Q: What does r2SCAN + a wind-force scattering model give for the hop of a host Si atom into an adjacent Si vacancy in TiSi2 (Cmcm) (Si(4c) → Si(4c) jump between equivalent sites, d = 2.38 Å, fractional displacement (0, 0.12, 0.5), site with nearest neighbor Si at 2.38 Å) (remark: this method missed its lab check; the scattering model may not suit this case; its sign is often wrong in transition metals)?
A: The electron-wind coefficient K, the wind's effective charge times the resistivity (negative if pushed along the electron flow) (current along the jump) is 42 μΩ cm, the electron-wind coefficient K, the wind's effective charge times the resistivity (negative if pushed along the electron flow) (current along b) is 27 μΩ cm and the electron-wind coefficient K, the wind's effective charge times the resistivity (negative if pushed along the electron flow) (current along c) is 54 μΩ cm.

Task: estimate the r2SCAN-D4/SMD//B3LYP-D4 with no outer waters result for the binding of SO4²⁻ to [Zn(H2O)6]²⁺ yielding [Zn(SO4)(H2O)5] + H2O in aqueous solution (ligand, in any protonation state: sulfate) (remark: the same calculation in ωB97M-V/SMD missed its lab check; the method's mean absolute error on like measurements is 8.8 log units).
Answer: log10 of the binding constant at 25 °C 10.8

Task: estimate the harmonic transition-state theory on r2SCAN+rVV10//rev-vdW-DF2 result for the reaction CHF2* → CF2* + H* on Ir(211) (remark: the same calculation in rev-vdW-DF2 missed its lab check on barriers; the saddle is mainly another motion than the bond's breaking).
Answer: log10 of the forward rate constant in s⁻¹ (200 °C) 10.0, log10 of the forward rate constant in s⁻¹ (300 °C) 10.4, log10 of the forward rate constant in s⁻¹ (400 °C) 10.7 and log10 of the backward rate constant in s⁻¹ (300 °C, per site at unit coverages) 2.2

Task: estimate the ωB97M-V//ωB97X-D3(BJ) result for the gas-phase ion-pair formation e⁻ + Sn(hmds)2 → Sn(hmds)⁺ + hmds⁻ + e⁻ (hmds: bis(trimethylsilyl)amido) (remark: not checked against measurements).
Answer: thermochemical threshold energy at 0 K 6.51 eV

Q: What does hybrid DFT (HSE06) give for the (C_Si–V_Si) defect complex in diamond cubic Si (most stable configuration on the diffusion path) (remark: a rival form or path lies close; the same calculation in r2SCAN missed its lab check)?
A: The relaxation volume (charge -1, Fermi level at the valence band top) is -32.6 Å³ and the relaxation volume (charge -1, Fermi level at the conduction band bottom) is -29.8 Å³.

Q: What does DFT (r2SCAN) give for an In atom (bonded to 5 O; 2.65 Å from the defect) at interstitial H (charge +1; as a hydroxyl; nearest metals Zn at 2.5 Å, Ga at 2.6 Å, Zn at 2.6 Å, In at 2.6 Å and In at 2.8 Å) in a-InGaZnO4 at a low density of 4.75 g/cm³ (remark: such values missed their lab check, which had only other elements; a learned potential made the glass)?
A: The quadrupole coupling C_Q of ¹¹⁵In is 354 MHz and the field-gradient asymmetry η is 0.88.

Task: estimate the G0W0 from r2SCAN + r2SCAN relaxation energies result for Ce_Hf in o-HfO2 (Pca2_1) (remark: less sure for a partly filled d or f shell; the host's gap may be too narrow; not converged with the cell's size; not checked against measurements).
Answer: transition level above valence band (0/-1) 3.49 eV

Q: What does a mean-field microkinetic model on optB88-vdW//rev-vdW-DF2 (worse than guessing on published processes) give for thermal atomic layer deposition of ruthenium on Ru(10-15) with (ethylbenzene)(1,3-butadiene)ruthenium (EBBDRu) followed by O2 and then H2 (doses: 10 Pa for 2 s then 100 Pa for 10 s then 100 Pa for 10 s, with 5 s purges, PhEt: ethylbenzene) (remark: this model missed its lab check; every site acts as a step edge in the model; the precursor already loosens a ligand as it lands; the model has no sink for the precursor's carbon, so any that stays limits growth; near this end, growth that counts as self-limited may still rise with the dose)?
A: The lowest temperature of the ALD window (scanned from 50 to 400 °C) is 100 °C.

Task: estimate the r2SCAN+rVV10 result for polar orthorhombic HfO2 (space group Pca2_1) with 12.5% of the cations replaced by Lu and 12.5% by Ta (zero stress, one Hf24Lu4Ta4O64 special quasirandom structure (SQS)).
Answer: mean static permittivity (at fixed strain) 21.9, static permittivity along the long axis a (at fixed strain) 19.6, static permittivity along b (at fixed strain) 24.0 and static permittivity along the polar axis c (at fixed strain) 22.1

Task: estimate the r2SCAN+rVV10 on r2SCAN geometries result for an extra Mo atom in OSG (SiCOH) with a methyl group on every Si (defect charge +1, ensemble average over cells) (remark: not checked against measurements; the glass is a bond-switching model; a saddle is unconfirmed).
Answer: barrier to migrate 10 Å from its lowest site 1.44 eV

Q: What does rev-vdW-DF2 with HSE06 band edges give for C_Si in zircon-type HfSiO4 (chemical potentials referenced to the elemental phases) (remark: not checked against measurements)?
A: The formation energy with Fermi level in mid gap is 5.71 eV and the most stable charge with Fermi level in mid gap is 0.00 e.

Task: estimate the ωB97M-V//ωB97X-D3(BJ) result for dissociative electron capture by gaseous RuH(CO)2 to give Ru(CO)2 + H⁻ (remark: not checked against measurements).
Answer: thermochemical threshold energy at 0 K 2.05 eV

Q: What does hybrid DFT (HSE06) give for Ti_Ga in zinc blende GaP (lowest-energy configuration for each charge state) (remark: not checked against measurements)?
A: The transition level above the valence band top at a hydrostatic volume change of -1.5% (+1/0) is 0.573 eV, the transition level above the valence band top at a hydrostatic volume change of +1.5% (+1/0) is 0.561 eV, the transition level above the valence band top at -2% biaxial strain in the (001) plane in the most favourable orientation (+1/0) is 0.453 eV, the transition level above the valence band top at +2% biaxial strain in the (001) plane in the most favourable orientation (+1/0) is 0.394 eV, the transition level above the valence band top at -1% strain under uniaxial stress along [110] in the most favourable orientation (+1/0) is 0.499 eV and the transition level above the valence band top at +1% strain under uniaxial stress along [110] in the most favourable orientation (+1/0) is 0.526 eV.

Task: estimate the DFT (r2SCAN) result for wz-ZnO:Li,Al with 8.33% Li and 8.33% Al as percentages of all cation sites (zero stress, one Zn40Li4Al4O48 special quasirandom structure (SQS)) (remark: the same calculation in r2SCAN+rVV10 missed its lab check).
Answer: optical permittivity perpendicular to c 3.98 and optical permittivity along c 4.04

Task: estimate the DFT (PBEsol) result for polar orthorhombic (Pca21) Hf0.5Zr0.5O2 with Ge on 3.12% of the cation sites and uncompensated vacancies on 3.12% of the O sites (stress-free, one quasi-random Zr16Hf15GeO62 cell) (remark: not checked against measurements).
Answer: Hill bulk modulus 195 GPa and Hill shear modulus 98 GPa

Task: estimate the transition-state theory on optB88-vdW//r2SCAN+rVV10 result for SiH2I2 adsorbed on amorphous SiO2 with 4.1 OH/nm² (1.45 nm² supercell) (remark: not checked against measurements; one patch of a glass that a learned potential made; the slab has a lower form).
Answer: Arrhenius activation energy of molecular desorption (250 °C) 0.78 eV, log10 of the rate constant of molecular desorption in s⁻¹ (150 °C) 7.3, log10 of the rate constant of molecular desorption in s⁻¹ (250 °C) 9.1, log10 of the rate constant of molecular desorption in s⁻¹ (350 °C) 10.3 and log10 of the rate constant of molecular desorption in s⁻¹ (450 °C) 11.2